r²SCAN+rVV10 run on CoLuOP (P4/nmm, tetragonal), +1.5% biaxial strain in the (001) plane finished: average DOS within approximately ±0.2 eV of the Fermi level = 0.211 states/eV per atom, DOS spin polarization near E_F = 30.85 %, maximum atom-resolved spin moment = 0.580 μB, strain energy per atom = 4.978 meV/atom, ⟨σ_∥⟩ (tension positive) = 3.862 GPa
r2SCAN meta-GGA run on Al₃CoMg₂ (P6₃/mmc, hexagonal) finished: formation energy per atom = -0.2 eV atom⁻¹
DFT (PBEsol) run on HfMoPdZr (P4mm, tetragonal) finished: Debye characteristic temperature from elastic data = 292.0 K
DFT (PBEsol) run on Au₅Cr₂Pt (I4/mmm, tetragonal) finished: total magnetic moment per atom = 1.1 μB per atom
HSE06 hybrid DFT run on Ti4GaO2S (P-6m2) finished: formation energy per atom = -1.7 eV atom⁻¹
DFT (PBEsol) run on AgI₄Li₂Na (I-42m, tetragonal), -1.5% uniaxial strain along [110] (remark: without LO-TO splitting) finished: highest optical phonon frequency at Γ = 289 cm-1
HSE06 hybrid DFT run on Ti₄Zn (I4/mmm, tetragonal), +2.4% biaxial strain in the (100) plane, other dimensions held finished: average DOS within approximately ±0.2 eV of the Fermi level = 0.779 states/eV per atom, strain energy per atom = 16.77 meV/atom, ⟨σ_∥⟩ (tension positive) = 6.302 GPa
r2SCAN meta-GGA run on Ag₂GeHgS₄ (I-42m, tetragonal), -3% biaxial strain in the (001) plane finished: strain energy per atom = 7.414 meV/atom, ⟨σ_∥⟩ (tension positive) = -1.762 GPa
MS-B86bl run on NbSi₂Ti (C2/m, monoclinic) finished: formation energy per atom = -0.4 eV atom⁻¹
HISS run on AlHf₂Ni (Pmm2, orthorhombic) (remark: without LO-TO splitting) finished: highest optical phonon frequency at Γ = 346 cm-1
r²SCAN+D3(BJ) run on chalcopyrite AgInS2 (I-42d), +1.5% shear strain between [100] and [001] finished: strain energy per atom = 0.331 meV/atom, τ = 0.296 GPa
r²SCAN+D3(BJ) run on HfSSe (P3m1), -1.5% biaxial strain in the (0001) plane finished: mean atomic volume = 23 Å3/atom